Simulation summary

Within MACE-MPA-0 (machine-learned potential), the Mn<sub>Mg</sub> defect in Ga<sub>2</sub>Ru<sub>3</sub>Mg<sub>3</sub>B in P31m (1/9 substitution) is found to have an energy of substitution of -0.15 eV.
Within DFT (r2SCAN), the Pb<sub>In</sub> defect in InCu<sub>5</sub> in P-62m (1/6 substitution) is found to have an energy of substitution of 1.06 eV.
Within optPBE-vdW, the Ga<sub>Hf</sub> defect in CdI2-type HfTe<sub>2</sub> (1/9 substitution) is found to have an energy of substitution of 2.61 eV.
The Fe<sub>Co</sub> defect in CoRh<sub>2</sub>LaB in P2/m (1/6 substitution) was studied in optB88-vdW (remark: doubtful: it includes the strain energy of another functional's geometry), where its energy of substitution equals 0.42 eV.
The Al<sub>Si</sub> defect (next to 1 C) in Si<sub>6</sub>CGe<sub>5</sub> in C222 (1/12 substitution) was studied in MACE-MPA-0 (machine-learned potential), where its energy of substitution equals -0.30 eV.
Within rVV10, the As<sub>S</sub> defect (site 1 of 8) in NbZrHf<sub>2</sub>S<sub>8</sub> in P3m1 (1/24 substitution) is found to have an energy of substitution of 2.80 eV.
Within r2SCAN+rVV10, the Cl<sub>O</sub> defect (next to 3 Lu) in ScLuY<sub>2</sub>O<sub>6</sub> in P-6m2 (1/18 substitution) (remark: doubtful: it includes the strain energy of another functional's geometry) is found to have an energy of substitution of 5.92 eV.
Within r2SCAN+D3(BJ)-ATM, the In<sub>Si</sub> defect in ZrHf<sub>2</sub>SiC<sub>4</sub> in P3m1 (1/4 substitution) is found to have an energy of substitution of 1.48 eV.